Simulation summary

We ran DFT-r2SCAN on In3GaTeS3 (Pm, monoclinic) and found that its average distance from S to its 3 nearest neighbors is 2.502 angstrom. We ran DFT-HSE06 on Rb2YScS4 (P2/m, monoclinic) and found that its average distance from S to its 3 nearest neighbors is 2.695 angstrom. We ran r2SCAN+D3(BJ) on Cu2VTeS3 (Cm) and found that its average distance from S to its 3 nearest neighbors is 2.228 angstrom and its average distance from Te to its 3 nearest neighbors is 2.547 angstrom. We ran DFT-r2SCAN on Ga4Se2Te3S (P1, triclinic) and found that its average distance from S to its 3 nearest neighbors is 2.372 angstrom. We ran DFT-r2SCAN on Cs3La3Te2S4 (P1, triclinic) and found that its average distance from S to its 3 nearest neighbors is 2.928 angstrom. We ran r2SCAN+D3(BJ) on HfZrTiSeS5 (Cm, monoclinic) and found that its average distance from S to its 3 nearest neighbors is 2.510 angstrom and its average distance from Se to its 3 nearest neighbors is 2.633 angstrom. When Hf2ZrSeS5 (Cm, monoclinic) is calculated with DFT-r2SCAN, the average distance from S to its 3 nearest neighbors is 2.547 angstrom and the average distance from Se to its 3 nearest neighbors is 2.670 angstrom. When Ge2SO3 (Cm) is calculated with r2SCAN+rVV10, the average distance from S to its 3 nearest neighbors is 2.299 angstrom and the average distance from O to its 3 nearest neighbors is 1.949 angstrom. When Cs2AcLaSeS3 (Pm, monoclinic) is calculated with DFT-HSE06, the average distance from S to its 3 nearest neighbors is 2.973 angstrom and the average distance from Se to its 3 nearest neighbors is 3.074 angstrom. We ran DFT-HSE06 on NaCu2PSe3S (Cm, monoclinic) and found that its average distance from S to its 3 nearest neighbors is 2.234 angstrom and its average distance from Se to its 3 nearest neighbors is 2.394 angstrom. When ordered CrSe0.25S1.75 (Cm, monoclinic) is calculated with rVV10, the average distance from S to its 3 nearest neighbors is 2.314 angstrom and the average distance from Se to its 3 nearest neighbors is 2.444 angstrom. We ran DFT-HSE06 on ZnInGaTe3S (P1) and found that its average distance from S to its 3 nearest neighbors is 2.409 angstrom.